{"compound": "the reaction SiHF2* → SiHF* + F* on Si-terminated hexagonal MoSi2(10-11)", "method": "harmonic transition-state theory on rev-vdW-DF2", "remark": "this method missed its lab check on barriers; the surface itself rearranges; a pose with a barely broken bond is lower", "log10 of the forward rate constant in s⁻¹ (200 °C)": 12.1, "log10 of the forward rate constant in s⁻¹ (300 °C)": 12.2, "log10 of the forward rate constant in s⁻¹ (400 °C)": 12.3}
{"compound": "dissociation of adsorbed Mo(CH3C(O)CC(CH3)O) into Mo* and CH3C(O)CC(CH3)O* on Mo(110)", "method": "harmonic transition-state theory on optB88-vdW//rev-vdW-DF2", "remark": "the same calculation in rev-vdW-DF2 missed its lab check on barriers", "log10 of the forward rate constant in s⁻¹ (200 °C)": 7.1, "log10 of the forward rate constant in s⁻¹ (300 °C)": 8.1, "log10 of the forward rate constant in s⁻¹ (400 °C)": 8.7, "log10 of the backward rate constant in s⁻¹ (300 °C, per site at unit coverages)": 4.9}
{"compound": "H loss from cyclo[C(CCH)CHCH(O)CHCH]* to the surface, giving cyclo[C(CC)CHCH(O)CHCH]* + H*, on Ru(10-11)", "method": "harmonic transition-state theory on rev-vdW-DF2", "remark": "this method missed its lab check on barriers", "log10 of the forward rate constant in s⁻¹ (200 °C)": 6.7, "log10 of the forward rate constant in s⁻¹ (300 °C)": 7.9, "log10 of the forward rate constant in s⁻¹ (400 °C)": 8.7, "log10 of the backward rate constant in s⁻¹ (300 °C, per site at unit coverages)": 6.1}
{"compound": "reaction Rh(CH2CHCH2)(CO)2* + O* → Rh(CH2CHCH)(CO)2* + OH* on the Rh(111) surface", "method": "harmonic transition-state theory on r²SCAN+rVV10//rev-vdW-DF2", "remark": "the same calculation in rev-vdW-DF2 missed its lab check on barriers; the slab's lower magnetic state isn't used", "log10 of the forward rate constant in s⁻¹ (200 °C, per site at unit coverages)": -0.8, "log10 of the forward rate constant in s⁻¹ (300 °C, per site at unit coverages)": 1.5, "log10 of the forward rate constant in s⁻¹ (400 °C, per site at unit coverages)": 3.2, "log10 of the backward rate constant in s⁻¹ (300 °C, per site at unit coverages)": 1.1}
{"compound": "dissociation of adsorbed O3 into adsorbed O2 and O on O-precovered Ir(111) (9.7 O atoms per nm²)", "system": "A = 1.03 nm²", "method": "harmonic transition-state theory on optB88-vdW//rev-vdW-DF2", "remark": "the same calculation in rev-vdW-DF2 missed its lab check on clean surfaces' barriers; the layer rearranges into a higher form than its reference, and a lower one may exist; it may split as it lands; the search may have missed a lower arrangement of the layer; the barrier may be too low, as DFT didn't follow the whole path", "log10 of the forward rate constant in s⁻¹ (200 °C)": 12.7, "log10 of the forward rate constant in s⁻¹ (300 °C)": 12.7, "log10 of the forward rate constant in s⁻¹ (400 °C)": 12.8}
{"compound": "CH3CHCH2* → CH2CHCH2* + H* on Co(0001)", "method": "harmonic transition-state theory on rev-vdW-DF2", "remark": "this method missed its lab check on barriers", "log10 of the forward rate constant in s⁻¹ (200 °C)": 8.4, "log10 of the forward rate constant in s⁻¹ (300 °C)": 9.2, "log10 of the forward rate constant in s⁻¹ (400 °C)": 9.8, "log10 of the backward rate constant in s⁻¹ (300 °C, per site at unit coverages)": 5.6, "log10 of the reaction probability per collision from the gas (300 °C)": 0.0}
{"compound": "the reaction C2H5* → C2H4* + H* on Sc/Si-terminated ScSi(010) (axes c < a < b)", "method": "harmonic transition-state theory on optB88-vdW//rev-vdW-DF2", "remark": "the same calculation in rev-vdW-DF2 missed its lab check on barriers", "log10 of the forward rate constant in s⁻¹ (200 °C)": 5.4, "log10 of the forward rate constant in s⁻¹ (300 °C)": 6.9, "log10 of the forward rate constant in s⁻¹ (400 °C)": 7.9, "log10 of the backward rate constant in s⁻¹ (300 °C, per site at unit coverages)": 8.4}
{"compound": "reaction SiHOCH(CH2N(CH3)2)(CH3)* → SiOCH(CH2N(CH3)2)(CH3)* + H* on Ni/Si-terminated NiSi(010) (axes b < a < c)", "method": "harmonic transition-state theory on rev-vdW-DF2", "remark": "this method missed its lab check on barriers; the surface itself rearranges; the barrier may be too low, as DFT didn't follow the whole path", "log10 of the forward rate constant in s⁻¹ (200 °C)": 6.9, "log10 of the forward rate constant in s⁻¹ (300 °C)": 8.1, "log10 of the forward rate constant in s⁻¹ (400 °C)": 8.9, "log10 of the backward rate constant in s⁻¹ (300 °C, per site at unit coverages)": 5.3}
{"compound": "the reaction Ti(NH)Br* → Ti(HBr)N* on N/Ti-terminated TiN(100)", "method": "harmonic transition-state theory on RPBE//rev-vdW-DF2", "log10 of the forward rate constant in s⁻¹ (200 °C)": -16.2, "log10 of the forward rate constant in s⁻¹ (300 °C)": -11.0, "log10 of the forward rate constant in s⁻¹ (400 °C)": -7.4, "log10 of the backward rate constant in s⁻¹ (300 °C)": 12.4}
{"compound": "*Al(CH3)2F → *Al(CH3)2 + *F on Al3Ta(110) (Al-terminated)", "method": "harmonic transition-state theory on r²SCAN+rVV10//rev-vdW-DF2", "remark": "the same calculation in rev-vdW-DF2 missed its lab check on barriers", "log10 of the forward rate constant in s⁻¹ (200 °C)": 5.6, "log10 of the forward rate constant in s⁻¹ (300 °C)": 7.0, "log10 of the forward rate constant in s⁻¹ (400 °C)": 8.0, "log10 of the backward rate constant in s⁻¹ (300 °C, per site at unit coverages)": 12.9, "log10 of the reaction probability per collision from the gas (300 °C)": 0.0}
{"compound": "surface reaction Al(N(CH3)2)2(Me-amd)(ads) → Al(N(CH3)2)(Me-amd)(ads) + N(CH3)2(ads) on Al/Ni-terminated NiAl(110)", "system": "Me-amd: N,N'-dimethylacetamidinate", "method": "harmonic transition-state theory on rev-vdW-DF2", "remark": "this method missed its lab check on barriers", "log10 of the forward rate constant in s⁻¹ (200 °C)": 11.8, "log10 of the forward rate constant in s⁻¹ (300 °C)": 12.3, "log10 of the forward rate constant in s⁻¹ (400 °C)": 12.7, "log10 of the backward rate constant in s⁻¹ (300 °C, per site at unit coverages)": 8.1, "log10 of the reaction probability per collision from the gas (300 °C)": 0.0}
{"compound": "the reaction Ni(tmeda)Cl* → Ni(tmeda)* + Cl* on Ni-terminated δ-Ni2Si(100) (axes b < a < c)", "system": "tmeda: tetramethylethylenediamine", "method": "harmonic transition-state theory on rev-vdW-DF2", "remark": "this method missed its lab check on barriers", "log10 of the forward rate constant in s⁻¹ (200 °C)": 12.5, "log10 of the forward rate constant in s⁻¹ (300 °C)": 12.5, "log10 of the forward rate constant in s⁻¹ (400 °C)": 12.5, "log10 of the backward rate constant in s⁻¹ (300 °C, per site at unit coverages)": 9.1}
{"compound": "*SiCl3F → *SiCl2F + *Cl on TaSi2(10-12) (Si-terminated)", "method": "harmonic transition-state theory on r²SCAN+rVV10//rev-vdW-DF2", "remark": "the same calculation in rev-vdW-DF2 missed its lab check on barriers", "log10 of the forward rate constant in s⁻¹ (200 °C)": 5.6, "log10 of the forward rate constant in s⁻¹ (300 °C)": 6.7, "log10 of the forward rate constant in s⁻¹ (400 °C)": 7.6, "log10 of the backward rate constant in s⁻¹ (300 °C, per site at unit coverages)": -1.6, "log10 of the reaction probability per collision from the gas (300 °C)": -6.2}
{"compound": "WOCl3* → WCl3* + O* on W(110)", "method": "harmonic transition-state theory on r²SCAN+rVV10//rev-vdW-DF2", "remark": "the same calculation in rev-vdW-DF2 missed its lab check on barriers; the saddle has no imaginary mode on a rigid slab; further bonds break past the saddle", "log10 of the forward rate constant in s⁻¹ (200 °C)": 6.9, "log10 of the forward rate constant in s⁻¹ (300 °C)": 7.9, "log10 of the forward rate constant in s⁻¹ (400 °C)": 8.6, "log10 of the backward rate constant in s⁻¹ (300 °C, per site at unit coverages)": 3.8}
{"compound": "conversion of Sc(CH3CH(CH2)CH3)Cl2 + H to ScCl2 + CH3CH(CH3)CH3 (all species adsorbed) on the Al/Sc termination of Al3Sc(111)", "method": "harmonic transition-state theory on r²SCAN+rVV10//rev-vdW-DF2", "remark": "the same calculation in rev-vdW-DF2 missed its lab check on barriers; the saddle is only one stage's, and another may be higher; DFT didn't follow the whole path", "log10 of the forward rate constant in s⁻¹ (200 °C, per site at unit coverages)": 4.5, "log10 of the forward rate constant in s⁻¹ (300 °C, per site at unit coverages)": 6.0, "log10 of the forward rate constant in s⁻¹ (400 °C, per site at unit coverages)": 7.0, "log10 of the backward rate constant in s⁻¹ (300 °C, per site at unit coverages)": 6.4}
{"compound": "*AlH3I → *AlH3 + *I on Al3Ti(110) (Al-terminated)", "method": "harmonic transition-state theory on rev-vdW-DF2", "remark": "this method missed its lab check on barriers", "log10 of the forward rate constant in s⁻¹ (200 °C)": 9.6, "log10 of the forward rate constant in s⁻¹ (300 °C)": 10.1, "log10 of the forward rate constant in s⁻¹ (400 °C)": 10.4, "log10 of the backward rate constant in s⁻¹ (300 °C, per site at unit coverages)": 10.1}
{"compound": "reaction Al(CH3)2Cl2* + Ir(CO)3* → Ir(CH3)(CO)3* + Al(CH3)Cl2* on the Al/Ir-terminated IrAl(110) surface", "method": "harmonic transition-state theory on optB88-vdW//rev-vdW-DF2", "remark": "the same calculation in rev-vdW-DF2 missed its lab check on barriers; further bonds break past the saddle", "log10 of the forward rate constant in s⁻¹ (200 °C, per site at unit coverages)": 2.0, "log10 of the forward rate constant in s⁻¹ (300 °C, per site at unit coverages)": 4.1, "log10 of the forward rate constant in s⁻¹ (400 °C, per site at unit coverages)": 5.5, "log10 of the backward rate constant in s⁻¹ (300 °C, per site at unit coverages)": -3.1}
{"compound": "the reaction CH* → C* + H* on Ru/Si-terminated CsCl-type RuSi(110)", "method": "harmonic transition-state theory on r²SCAN+rVV10//rev-vdW-DF2", "remark": "the same calculation in rev-vdW-DF2 missed its lab check on barriers; the surface itself rearranges", "log10 of the forward rate constant in s⁻¹ (200 °C)": 2.0, "log10 of the forward rate constant in s⁻¹ (300 °C)": 4.0, "log10 of the forward rate constant in s⁻¹ (400 °C)": 5.4, "log10 of the backward rate constant in s⁻¹ (300 °C, per site at unit coverages)": 5.8}
{"compound": "Al(C2H5)2 + CuI → Al(C2H5)2I + Cu reaction with all species adsorbed on Al-terminated θ-CuAl2(001)", "method": "harmonic transition-state theory on RPBE//rev-vdW-DF2", "log10 of the forward rate constant in s⁻¹ (200 °C, per site at unit coverages)": 3.7, "log10 of the forward rate constant in s⁻¹ (300 °C, per site at unit coverages)": 5.1, "log10 of the forward rate constant in s⁻¹ (400 °C, per site at unit coverages)": 6.1}
{"compound": "surface decomposition of CH3O* to CH3* + O* on the Si termination of TiSi2(111) in the C54 phase", "method": "harmonic transition-state theory on r²SCAN+rVV10//rev-vdW-DF2", "remark": "the same calculation in rev-vdW-DF2 missed its lab check on barriers", "log10 of the forward rate constant in s⁻¹ (200 °C)": -1.1, "log10 of the forward rate constant in s⁻¹ (300 °C)": 1.5, "log10 of the forward rate constant in s⁻¹ (400 °C)": 3.3}
{"compound": "reaction TiCpCl3* + Al* → TiCpCl2* + AlCl* on Al-terminated γ-TiAl(110)", "method": "harmonic transition-state theory on rev-vdW-DF2", "remark": "this method missed its lab check on barriers", "log10 of the forward rate constant in s⁻¹ (200 °C, per site at unit coverages)": 10.2, "log10 of the forward rate constant in s⁻¹ (300 °C, per site at unit coverages)": 10.6, "log10 of the forward rate constant in s⁻¹ (400 °C, per site at unit coverages)": 10.9, "log10 of the backward rate constant in s⁻¹ (300 °C, per site at unit coverages)": -3.3}
{"compound": "reaction Al(C2H5)3Cl* + Rh(CO)2* → Al(C2H5)2Cl* + Rh(C2H5)(CO)2* on the Al/Rh-terminated RhAl(110) surface", "method": "harmonic transition-state theory on RPBE//rev-vdW-DF2", "remark": "only an estimate, as no saddle converged", "log10 of the forward rate constant in s⁻¹ (200 °C, per site at unit coverages)": 6.9, "log10 of the forward rate constant in s⁻¹ (300 °C, per site at unit coverages)": 7.9, "log10 of the forward rate constant in s⁻¹ (400 °C, per site at unit coverages)": 8.6, "log10 of the backward rate constant in s⁻¹ (300 °C, per site at unit coverages)": 5.6}
{"compound": "the reaction cyclo[CH2CHCHCHCHCH]* → C6H6* + H* on Si-terminated Mo5Si3(110)", "method": "harmonic transition-state theory on r²SCAN+rVV10//rev-vdW-DF2", "remark": "the same calculation in rev-vdW-DF2 missed its lab check on barriers", "log10 of the forward rate constant in s⁻¹ (200 °C)": 5.2, "log10 of the forward rate constant in s⁻¹ (300 °C)": 6.7, "log10 of the forward rate constant in s⁻¹ (400 °C)": 7.7, "log10 of the backward rate constant in s⁻¹ (300 °C, per site at unit coverages)": 4.3}
{"compound": "SiHOC(CH3)(CHC(CH3)(O))* → acac* + SiH* on the Si-terminated NiSi2(111) surface", "system": "acac: acetylacetonate", "method": "harmonic transition-state theory on rev-vdW-DF2", "remark": "this method missed its lab check on barriers", "log10 of the forward rate constant in s⁻¹ (200 °C)": 0.0, "log10 of the forward rate constant in s⁻¹ (300 °C)": 2.4, "log10 of the forward rate constant in s⁻¹ (400 °C)": 4.2, "log10 of the backward rate constant in s⁻¹ (300 °C, per site at unit coverages)": 6.3}
{"compound": "Al(CH3)Cl(ads) → AlCl(ads) + CH3(ads) on Cu(111)", "method": "harmonic transition-state theory on rev-vdW-DF2", "remark": "this method missed its lab check on barriers", "log10 of the forward rate constant in s⁻¹ (200 °C)": 3.7, "log10 of the forward rate constant in s⁻¹ (300 °C)": 5.1, "log10 of the forward rate constant in s⁻¹ (400 °C)": 6.2, "log10 of the backward rate constant in s⁻¹ (300 °C, per site at unit coverages)": 10.1}
{"compound": "splitting of SiBr2N(CH3)2* into N(CH3)2* and SiBr2* on the Mo3Si(110) surface with silicon as the outermost layer", "method": "harmonic transition-state theory on optB88-vdW//rev-vdW-DF2", "remark": "the same calculation in rev-vdW-DF2 missed its lab check on barriers", "log10 of the forward rate constant in s⁻¹ (200 °C)": 7.5, "log10 of the forward rate constant in s⁻¹ (300 °C)": 8.6, "log10 of the forward rate constant in s⁻¹ (400 °C)": 9.3, "log10 of the backward rate constant in s⁻¹ (300 °C, per site at unit coverages)": 10.4}
{"compound": "the reaction acac* + H2O* → Hacac* + OH* on Ni(111)", "system": "Hacac: acetylacetone (enol), acac: acetylacetonate", "method": "harmonic transition-state theory on rev-vdW-DF2", "remark": "this method missed its lab check on barriers", "log10 of the forward rate constant in s⁻¹ (200 °C, per site at unit coverages)": 10.8, "log10 of the forward rate constant in s⁻¹ (300 °C, per site at unit coverages)": 10.9, "log10 of the forward rate constant in s⁻¹ (400 °C, per site at unit coverages)": 11.0, "log10 of the backward rate constant in s⁻¹ (300 °C, per site at unit coverages)": 12.2}
{"compound": "cleavage of cyclo[C(CH2CH3)(SiI)CHCHCHCH]* into (EtCp)* and SiI* on the Si-terminated (011) facet of IrSi (cell edges b < a < c)", "method": "harmonic transition-state theory on r²SCAN+rVV10//rev-vdW-DF2", "remark": "the same calculation in rev-vdW-DF2 missed its lab check on barriers", "log10 of the forward rate constant in s⁻¹ (200 °C)": 3.4, "log10 of the forward rate constant in s⁻¹ (300 °C)": 5.1, "log10 of the forward rate constant in s⁻¹ (400 °C)": 6.3}
{"compound": "*CH3CH2CH3 → *CH3CH2CH2 + *H on CoSi2(111) (Si-terminated)", "method": "harmonic transition-state theory on RPBE//rev-vdW-DF2", "remark": "the reactant is unbound in this method, so this means little", "log10 of the forward rate constant in s⁻¹ (200 °C)": -2.0, "log10 of the forward rate constant in s⁻¹ (300 °C)": 0.4, "log10 of the forward rate constant in s⁻¹ (400 °C)": 2.2}
{"compound": "reaction Ti(C6H6)2* → Ti(cyclo[CCHCHCHCHCH])(C6H6)* + H* on Si-terminated TiSi(210) (axes b < c < a)", "method": "harmonic transition-state theory on optB88-vdW//rev-vdW-DF2", "remark": "the same calculation in rev-vdW-DF2 missed its lab check on barriers", "log10 of the forward rate constant in s⁻¹ (200 °C)": 8.6, "log10 of the forward rate constant in s⁻¹ (300 °C)": 9.1, "log10 of the forward rate constant in s⁻¹ (400 °C)": 9.4, "log10 of the backward rate constant in s⁻¹ (300 °C, per site at unit coverages)": 5.8, "log10 of the reaction probability per collision from the gas (300 °C)": 0.0}